| Formula | Case | Functional | Remark | TS imag. freq. (lower limit) [cm-1] |
|---|---|---|---|---|
| a-SiO₂ with F at an areal density of 4.1 × 10¹⁴ cm⁻² | etch step (*O)SiF3 + HF(g) + H2O(g) → *OH + H2O(g) + SiF4(g) (HF breaking the last Si-O back bond, with H2O as the proton's relay; once the site has reacted with 2 HF), at the Si that starts bonded to F at 1.56, F at 1.57, F at 1.57 and O at 1.60 Å, whose 1.60 Å bond breaks, 1.45 nm² cell | r²SCAN+rVV10 | one patch of a glass that a learned potential made; one site of one small amorphous model; the saddle covers only part of the step; the saddle may be that of another motion; the surface is metastable, as it has a lower form; so low a frequency is only rough | 46 |